DFT results

A neutral missing Pt atom (v_{Pt}) in Fe3CoPtNi3 (space group Fmmm, orthorhombic) (32-atom supercell, elemental reference states) was studied in PET-OMat-S (machine-learned potential), where its defect formation enthalpy ΔH_f equals 2.30 eV.
Neutral N at an interstitial site (N_{i}) in CaPdIn5 (space group P4/mmm, tetragonal) (28-atom supercell, elemental reference states) was studied in vdW-DF2 (remark: doubtful: it includes the strain energy of another functional's geometry), where its defect formation enthalpy ΔH_f equals 0.83 eV.
Within r2SCAN meta-GGA, a neutral missing Te atom (v_{Te}) in ordered PbSe0.5Te0.5 (space group P4/nmm, tetragonal) (32-atom supercell, elemental reference states) is found to have a defect formation enthalpy ΔH_f of 2.22 eV.
Within HSE06 hybrid DFT, a neutral missing Y atom (v_{Y}) (next to 8 Pt, 2 Sc and 4 Y) in Y5ScPt6 (space group C2/m, monoclinic) (24-atom supercell, elemental reference states) (remark: doubtful: it includes the strain energy of another functional's geometry) is found to have a defect formation enthalpy ΔH_f of 2.17 eV.
Within DFT (PBEsol), a neutral missing Hg atom (v_{Hg}) (site 2 of 2) in Hg2Zn4S5Se (space group P3m1, trigonal) (36-atom supercell, elemental reference states) is found to have a defect formation enthalpy ΔH_f of 2.20 eV.
Within r2SCAN+SOC, a neutral S antisite on the Se site (S_{Se}) in LiTlSSe (space group I212121, orthorhombic) (32-atom supercell, elemental reference states) (remark: doubtful: it includes the strain energy of another functional's geometry) is found to have a defect formation enthalpy ΔH_f of -0.06 eV.
Within MACE-MPA-0 (machine-learned potential), a neutral Sb-on-Ge antisite (6-fold site) in GeBiSbTe4 (space group P2) (28-atom cell, from the pure elements) is found to have a defect formation enthalpy ΔH_f of -0.01 eV.
A neutral missing Zr atom (v_{Zr}) (14-fold site) in Zr4O (space group Pm-3m, cubic) (oxygen-rich, 40 atoms/cell) was studied in DFT (PBEsol), where its defect formation enthalpy ΔH_f equals 0.86 eV.